Computed values

r2SCAN with semicore states run on amorphous Ga2O3, Ga atom (bonded to 4 O at 1.85 to 1.89 Å), defect-free, quenched sample 5 (remark: such values missed their lab check; a learned potential made the glass; the sign means little, as η is near 1) finished: quadrupole coupling C_Q of ⁷¹Ga = -19.0 MHz
optB88-vdW//rev-vdW-DF2 run on decomposition of adsorbed SiBrCl3 to adsorbed SiCl3 and adsorbed Br on silicon-terminated HfSi(210) (indexed with b < c < a) (remark: the same calculation in rev-vdW-DF2 missed its lab check; the path may rise further; only an estimate, as no saddle converged) finished: activation barrier from the adsorbed reactant = 0.16 eV, energy of the transition state relative to the gas-phase reactant = -0.68 eV
LAK on r2SCAN geometries run on a-InGaO (In:Ga = 1:2), O atom (bonded to 1 In and 2 Ga; 2.72 Å from the defect) at an O vacancy with one H 2.3 Å away (charge -1; as H on metal; the missing O was bonded to 1 In and 3 Ga; the metals nearest to the vacant site are Ga at 1.6 Å, Ga at 1.7 Å, Ga at 2.3 Å, In at 2.7 Å and Ga at 3.3 Å) (remark: such values missed their lab check; a learned potential made the glass; metals trap two of the electrons, and in HSE06 such forms are almost never as stable as charge +1; the sign means little, as η is near 1) finished: quadrupole coupling C_Q of ¹⁷O = -4.01 MHz
r²SCAN run on PtAl2 (space group Fm-3m), Nb on Pt's site (remark: not checked against measurements) finished: solution energy (against bulk Nb and bulk Pt) = 4.87 eV
r²SCAN run on a-GaZnO (Ga:Zn = 1:1), Ga atom (bonded to 5 O; to 4 O without the defect; 2.39 Å from the defect) at an O vacancy (charge +2; the missing O was bonded to 1 Ga and 2 Zn; nearest metals Zn at 1.9 Å, Ga at 2.4 Å, Zn at 2.4 Å, Ga at 2.7 Å and Zn at 2.8 Å) (remark: not checked against measurements; a learned potential made the glass; without the cell's charged background, about 0.2 eV higher per unit of positive charge; with the core hole its sign may differ) finished: initial-state Ga 1s binding-energy shift (relative to its element's mean in the defect-free film) = 0.18 eV, initial-state Ga 1s binding-energy shift (relative to the same atom without the defect) = 0.46 eV
r2SCAN with semicore states run on a-InGaO (In:Ga = 1:1), Ga atom (bonded to 5 O at 1.82 to 2.32 Å), pristine structure from quench run 8 (remark: such values missed their lab check; a learned potential made the glass) finished: quadrupole coupling C_Q of ⁷¹Ga = 21.4 MHz
r2SCAN on r2SCAN+rVV10 geometries run on Ir(111), with a quarter layer of O in fcc hollows (2×2), C atom (bonded to 3 H and C; one of 2 alike) of intact adsorbed SiH3(NEt2), coverage 0.98 per nm² (remark: at best metastable, as a reacted form is lower) finished: Bader charge of C (ground state) = 0.05 e, Bader charge of C (with the core hole, counting its charge) = -1.10 e, adsorbate's gain of Bader electrons with the core hole (which overstates the charge transfer) = 0.37, range of the initial-state C 1s shifts over the like atoms (highest less lowest) = 0.32 eV
RPBE on r2SCAN geometries run on Ni2Si (space group Pnma, #62), silver impurity atoms dissolved, element-rich limits at μ_i = μ_i(pure element) or where a vacancy formation energy reaches zero, other compounds neglected (remark: the same calculation in r2SCAN missed its lab check) finished: equilibrium activation energy of diffusion by Ni vacancies, from its most stable site (Ni-rich) = 3.17 eV, equilibrium activation energy of diffusion by Ni vacancies, from its most stable site (Si-rich) = 1.26 eV
DD-r2SCAN run on Ge-I, Ga–In complex (Ga_Ge–In_Ge), net spin moment: 0 μB for charge 0, 1 μB for charge -1 (remark: the pair isn't bound at some charges; from an extrapolated curve; such values missed their lab check) finished: relaxation energy (charge 0, from the geometry of charge -1) = 0.08 eV, Huang Rhys factor (charge 0, from the geometry of charge -1) = 5.7
r2SCAN+rVV10 run on am-SiO2 with a surface F concentration of 4.1 at./nm², C atom (bonded to 3 H and N; C-N 1.49 Å) of intact adsorbed Hf(NEtMe)4, coverage 0.69 × 10¹⁴ cm⁻² (remark: one small patch, and a learned potential made the glass; the surface is metastable, as it has a lower form) finished: bond length C-H = 1.09 Å, height above the adsorbate-free surface's top heavy atom = 0.6 Å
PBE0-D3(BJ)//ωB97X-D3(BJ) run on gas-phase ion-pair formation e⁻ + Ti(OMe)4(AsH3) → Ti(OMe)4⁻ + AsH3⁺ + e⁻ (remark: not checked against measurements) finished: thermochemical threshold energy at 0 K = 9.49 eV
rev-vdW-DF2 run on bare (111)-oriented Rh, band of the rock of CH3 bonded to Al and Rh (the higher in wavenumber of 2 such; one mode per cell) at the reacting site before the step Cl* + AlMe2* → AlMe2Cl (earlier: AlMe2Cl monomer dissociates at its bond to Cl), 1.0 nm² per periodic cell (remark: not checked against measurements) finished: infrared intensity (per cell, field normal to the surface) = 0.0 km/mol
r²SCAN run on amorphous In-Ga-Zn oxide (In:Ga:Zn = 3:2:1), O atom (bonded to 1 In and 2 Ga; to 2 In and 2 Ga without the defect; 1.54 Å from the defect) at an O vacancy (charge +2; the missing O was bonded to 1 In and 2 Ga; nearest metals Ga at 1.9 Å, Ga at 2.1 Å, In at 2.1 Å, In at 3.3 Å and Ga at 3.5 Å) (remark: not checked against measurements; a learned potential made the glass; includes a lasting rearrangement of the glass; without the cell's charged background, about 0.2 eV higher per unit of positive charge; with the core hole its sign may differ) finished: initial-state O 1s binding-energy shift (relative to its element's mean in the defect-free film) = 1.08 eV, initial-state O 1s binding-energy shift (relative to the same atom without the defect) = 0.74 eV
ωB97M-V/C-PCM//B3LYP-D4 run on the aqueous cleavage of the Si-H bond of Si(GeH3)3-H (a cluster model of SiGe) by NH2O⁻, 3 further explicit waters, etchant at 1 mol/L, an alternative to the lowest path found, associative path (remark: this method missed its lab check; the vibrations don't confirm a saddle) finished: Gibbs energy barrier at 25 °C (largest rise from the reactants or any minimum reached first) = 70.9 kJ/mol
HSE06 on r2SCAN geometries run on a-GaZnO (Ga:Zn = 5:1), O atom (bonded to 4 Ga; to 3 Ga without the defect; 3.95 Å from the defect) at an O vacancy holding one H (charge -1; as H on metal; the missing O was bonded to 3 Ga; nearest metals Ga at 1.9 Å, Ga at 2.0 Å, Ga at 2.5 Å, Ga at 2.9 Å and Zn at 3.0 Å) (remark: such values missed their lab check; a learned potential made the glass; metals trap two of the electrons; includes a lasting rearrangement of the glass; the sign means little, as η is near 1) finished: quadrupole coupling C_Q of ¹⁷O = 2.72 MHz
r2SCAN on HSE06 geometries run on MgO (space group Fm-3m), Mn on Mg's site, charge +2, spin 3/2, about Oh symmetry, nucleus: O with 6 Mg at 2.09 to 2.12 Å, 3.62 Å from the atom with the most spin, mean of 8 alike finished: quadrupole coupling eQVzz/h of ¹⁷O = -0.03 MHz, net spin on the atom (in its Voronoi cell) = 0.002 electrons
optB88-vdW//rev-vdW-DF2 run on Rh(CH2CHCH2)(CO)2* → Rh(CH2CHCH)(CO)2* + H* on Al/Rh-terminated RhAl(110) with 5.9 preadsorbed CH3 per nm², slab cell with a surface area of 1.01 nm² (remark: the same calculation in rev-vdW-DF2 missed its lab check on clean surfaces' barriers; the barrier may be too high, as the path starts above the reactants' lowest state; the layer rearranges into a higher form than its reference, and a lower one may exist) finished: activation barrier from the adsorbed reactant = 1.77 eV, energy of the transition state relative to the gas-phase reactant = -0.34 eV, energy of the transition state less that on the clean surface, both relative to the gas = 1.37 eV
RPBE on r2SCAN geometries run on Ni3Si (space group Pm-3m), Ta on Ni's site, rich limits set by the pure elements or spontaneous vacancies, ignoring other compounds (remark: not checked against measurements) finished: solution energy (Ni-rich, Ta from bulk Ta) = 0.88 eV, solution energy (Si-rich, Ta from bulk Ta) = 0.31 eV
harmonic transition-state theory on rev-vdW-DF2 run on reaction NiCp(NO)* → Ni(NO)* + (Cp)* on Al/Ni-terminated NiAl(110) precovered with 6.4 CH3 per nm², slab cell with a surface area of 0.94 nm² (remark: this method missed its lab check on clean surfaces' barriers; a lower path may have been missed; only an estimate, as no saddle converged; may be too fast, as any rise to the separated fragments isn't counted) finished: log10 of the forward rate constant in s⁻¹ (200 °C) = -10.2, log10 of the forward rate constant in s⁻¹ (300 °C) = -5.8, log10 of the forward rate constant in s⁻¹ (400 °C) = -2.6, log10 of the reaction probability per collision from the gas (300 °C, if the layer doesn't block it) = -9.9
r2SCAN-D4/SMD//B3LYP-D4 run on Sn-O hydrolysis step in acidic wet etching of SnO2 (modeled by the SnF3-OSn(OH)3 cluster) with aqueous H3O⁺, with 3 extra water molecules treated explicitly, 1 mol L⁻¹ etchant, via hydrolysis (remark: this method missed its lab check; the metal has fewer neighbors than in many solids, so may react far more easily than its film; the metal may hold too few waters; ωB97M-V's barriers on metals are below measured ones; forms with a further bridge, which can be much lower, were left out) finished: Gibbs energy barrier at 25 °C (largest rise from the reactants or any minimum reached first) = 63.6 kJ/mol, log10 of the Eyring rate per bond in s⁻¹ (25 °C, 1 mol/L of etchant) = 1.7
HSE06 run on cubic Y2O3, N–vacancy complex (N_O–V_Y), charge +1, spin 1/2, on the Y site with 6 O at a mean 2.28 Å, about C1 symmetry, nucleus: N with 2 O at 1.36 Å and 2 Y at 2.87 to 2.94 Å, part of the defect and with the most spin finished: net p spin on the atom (in its PAW sphere) = 0.461 electrons
r2SCAN molecular dynamics run on slab of Si0.5Ge0.5(100)-(2×1) with one H at each end of every surface dimer, recoil ejection of H from the surface, θ = 25° from the outward normal, φ random over open azimuths, highest atom H bound to the surface by 1 H-Ge bond, 1.22 nm² cell, T = 0 K (remark: not checked against measurements) finished: threshold recoil energy = 3.35 eV, ratio of the threshold recoil energy to the frozen-atom removal energy = 1.06
r2SCAN on HSE06 geometries run on anatase TiO2 (space group I41/amd), Al on Ti's site next to N on O's site, charge +1, spin 1/2, about Cs symmetry, nucleus: O with 1 N at 1.33 Å and 2 Ti at 2.02 to 2.16 Å, 1.33 Å from the atom with the most spin (remark: in a test radical the isotropic part was over 25% off the all-electron value) finished: isotropic ¹⁷O hyperfine coupling a = -45.1 MHz, axial ¹⁷O hyperfine coupling b (A∥ = a + 2b) = -51.0 MHz
PBEsol on HSE06 geometries run on ZrSiO4 (space group I41/amd, #141), N replacing O, charge +3, spin 1, about C1 symmetry, nucleus: Si with 4 O at 1.58 to 1.77 Å, 2.41 Å from the atom with the most spin (remark: this charge is never the stable one; a lower, rearranged state exists; the isotropic part lacks core polarization) finished: isotropic ²⁹Si hyperfine coupling a = -24.0 MHz, axial ²⁹Si hyperfine coupling b (A∥ = a + 2b) = -2.53 MHz